First-principles data

chlorargyrite (silver monochloride), (001) slab, 21.8-Å-thick slab by DFT-PBEsol => E_surf 0.20 J m⁻²
W2MoSi6 (Fmmm, #69), neutral vacant silicon site (next to 1 Mo, 5 Si and 4 W), relative to the pure elements, supercell of 27 atoms by DFT-PBE (remark: doubtful: it includes the strain energy of another functional's geometry) => energy of formation 2.68 eV
GaAlAsSb (R3m, #160) by DFT-PBEsol => lattice parameter along the a axis 4.188 Å, cell length c 20.53 Å
ordered PtS0.5Se1.5 (P-3m1, #164) by PBE+D3(BJ) => average DOS within approximately ±0.4 eV of the Fermi level 0.243 states/eV per atom
Mg2GeSiO6 (R3, #146), neutral vacant germanium site, relative to the pure elements, supercell of 40 atoms by DFT (LDA) (remark: doubtful: it includes the strain energy of another functional's geometry) => energy of formation 11.20 eV
CaGa3Si(100) (I4mm, #107), 9.0-Å-thick slab by DFT-PBE => electron work function 3.89 eV
Cd2Zn8Te5SSe4 (Pm, #6) by DFT (r2SCAN) (remark: doubtful: it includes the strain energy of another functional's geometry) => ΔHf -0.65 eV per atom
Pb3SSe2 (Immm), neutral Se vacancy, 30-atom cell, from the pure elements by optB88-vdW => energy of formation 2.32 eV
Sr2CuO3 (Immm), Y substituting for Sr, 25% Y by DFT (r2SCAN) (remark: doubtful) => average DOS within approximately ±0.4 eV of the Fermi level 0.237 states/eV per atom
TiNbGe4 (Amm2, #38) by DFT-PBE => lattice parameter along the a axis 3.748 Å, lattice parameter b 3.709 Å, cell length c 14.40 Å
Rb4Pd3Ni3S8 (C2), Al substituting for Ni (site 3 of 3), 1 in 6 by DFT-PBEsol (remark: doubtful: it includes the strain energy of another functional's geometry) => substitution energy -0.45 eV
LaSc2RuO6 (R3, #146), phosphorus substitutional on oxygen (3-fold site), site fraction 1/24 by DFT-PBEsol => total spin magnetic moment of the cell 4.906 μ_B, largest atomic spin magnetic moment 0.686 μ_B